{"compound": "NiF3", "space_group": "R-3", "system": "(11-20) surface, 4.8 Å film", "method": "DFT-PBEsol", "surface energy per unit area [J m⁻²]": 0.67}
{"compound": "CoO", "space_group": "P63mc", "system": "(10-10) slab, 14.9 Å slab", "method": "DFT-PBEsol", "remark": "not the ground state; doubtful", "max. atomic spin moment ms [μ_B]": 2.084}
{"compound": "HfGa2-type Al2Ti", "system": "Ni_Al defect (next to 8 Al and 4 Ti), site fraction 1/16", "method": "DFT (LDA)", "ΔE_sub [eV]": 0.01}
{"compound": "gamma-Mg2SiO4", "method": "DFT-HSE06", "hole effective mass (harmonic mean over directions) [m_e]": 2.664}
{"compound": "Co3Fe3Mn2Hf4", "space_group": "P-1", "method": "DFT-PBEsol", "D(E) averaged from about 0.4 eV below to about 0.4 eV above EF [states/eV per atom]": 1.195, "DOS spin polarization near EF [%]": -4.87, "max. atomic spin moment ms [μ_B]": 1.641, "ΔH_mix relative to Hf2MnCo3 (R-3m) and Hf2MnFe3 (R-3m) [meV atom⁻¹]": 14.63}
{"compound": "WNiSi", "space_group": "Pnma", "system": "(001) surface, 3.5 Å film", "method": "HISS", "remark": "doubtful: it includes the strain energy of another functional's geometry", "surface energy per unit area [J m⁻²]": 2.79}
{"compound": "TiCa2O4", "space_group": "Fddd", "system": "neutral V_O defect, 28-atom cell, chemical potentials of the pure elements", "method": "r2SCAN+rVV10", "remark": "doubtful: it includes the strain energy of another functional's geometry", "formation energy [eV]": 6.38}
{"compound": "Fe2Pd6Ag", "space_group": "C2/m", "system": "(001) surface, 7.6 Å film", "method": "EAM (force field)", "surface energy per unit area [J m⁻²]": 1.86}